Computed values

At the PBEsol level, rhombohedral RaSrSeTe [No. 160] (on the lattice of BaSrSeTe) shows a calculated E_gap of 1.55 eV.